Computed values

Within HSE06-D3(BJ)//r2SCAN+rVV10, the reaction O-WF5* + H → O-WF4* + HF (ligand's removal by a hydrogen atom; following O-H* + WF6 → O-WF5* + HF; the grafted W is bonded to one O of the surface) on (101) face of α-cristobalite (SiO2) bearing 4.9 single silanols (≡Si–OH) per square nanometre (1.63 nm² cell) is found to have a computed thin-slab band gap including surface states before the reaction of 4.50 eV, a highest occupied level of the slab relative to the vacuum level before the reaction of -9.40 eV, an energy of the slab's lowest unoccupied state relative to the vacuum level before reaction of -4.90 eV, a computed electronic gap of the thin slab model with its surface states in the TS structure of 1.83 eV, a computed energy gap of the reacted thin slab including surface states once any gaseous product has left of 2.40 eV and a position of the slab's highest filled level on the vacuum scale following the reaction and release of any volatile product of -6.46 eV. zinc blende Ga0.75Sc0.25N with La on 8.33% of the cation sites (stress-free, one quasi-random Ga32Sc12La4N48 cell) was studied in HSE06 on r2SCAN+rVV10 geometries (remark: this method missed its lab check), where its computed energy band gap (counting any defect levels) equals 2.98 eV. Within ωB97X-D3(BJ), the product-side complex on the gas-phase ligand-exchange pathway from Al(CH3)2Cl + AlH3 to AlH(CH3)2 + AlH2Cl (singlet) is found to have an entropy with respect to the infinitely separated reactants (298 K, 1 bar) of -154.8 J/(mol K), an interatomic distance of the additional Al···Al contact between the reactants of 2.58 Å, an Al-Al Mayer index, additional bond between the reaction partners of 0.34, a r(Al–H) for the extra bond linking the two reactants of 1.77 Å, a Mayer bond index of the additional Al–H bond joining the two reactants of 0.42 and a net charge of the first reactant fragment from Hirshfeld population analysis of -0.06 e. Within RPBE//rev-vdW-DF2, I2 Mo1 [Cmce, no. 64] (remark: not checked against measurements) is found to have a Gf at 200 °C vs. solid Mo and I2 gas at 1 bar (harmonic) of -0.107 eV atom⁻¹, a Gf at 300 °C vs. solid Mo and I2 gas at 1 bar (harmonic) of -0.052 eV atom⁻¹ and a Gf at 400 °C vs. solid Mo and I2 gas at 1 bar (harmonic) of 0.002 eV atom⁻¹. Within rev-vdW-DF2, Pt in place of one Al atom in the top plane of the Al/Ir-terminated IrAl(110) surface (remark: this method missed its lab check on pure metals) is found to have a formation energy of substitutional Pt on the Al site (referenced to the elemental solids) of 2.26 eV and a solute segregation energy (zero at the corresponding site 4.4 Å deep, negative where this site is more stable) of -1.18 eV. a free-standing (101) film of 8 cation layers cut from polar orthorhombic (Pca21) HfO2 (polar axis c, with 1 H2O taken up on each face per 36 Å² cell) was studied in r2SCAN+rVV10 (remark: not checked against measurements; it may have no barrier to the lower form; sensitive to the arrangement of H; only metastable; the k-mesh can miss a band edge), where its ionization potential of the positively poled surface equals 4.87 eV, its VBM depth below the vacuum level of the negative polar face equals 7.14 eV, its electron affinity E_vac − EC on the side with positive bound polarization charge equals 1.57 eV, its electron affinity χ of the negatively poled surface equals 3.84 eV and its computed energy band gap (counting any surface states) equals 3.30 eV. Within r2SCAN ΔSCF on r2SCAN+rVV10 geometries, a C atom (in a molecule with no bond to the surface; bonded to H and 2 C; one of 5 alike) of intact adsorbed PhSH on amorphous Al2O3 surface at a coverage of 7.2 OH per nm² (coverage 0.90 per nm²) (remark: not checked against measurements; one small patch, and a learned potential made the glass; the surface is metastable, as it has a lower form) is found to have a core-level C 1s binding-energy shift (relative to C bonded to H and 2 C in gaseous PhSH, 1.39 and 1.40 Å from its heavy neighbours) of -0.17 eV, an initial-state part of the C 1s shift (relative to C bonded to H and 2 C in gaseous PhSH, 1.39 and 1.40 Å from its heavy neighbours) of 0.65 eV and a final-state (screening) part of the C 1s shift (relative to C bonded to H and 2 C in gaseous PhSH, 1.39 and 1.40 Å from its heavy neighbours) of -0.82 eV. An N atom (in C2CoNO3; bonded to O and Co) of reacted Co(CO)3(NO) (split into C2CoNO3 (on Co and Si) and CO (on Co)) on CoSi2(111) (bare, Si-Co-Si termination) (coverage 0.91 per nm²) was studied in r2SCAN+rVV10 (remark: other products may be lower), where its N-O bond distance equals 1.15 Å, its N-Co bond distance equals 1.65 Å and its z coordinate relative to the highest non-hydrogen atom of the slab without adsorbate equals 2.5 Å.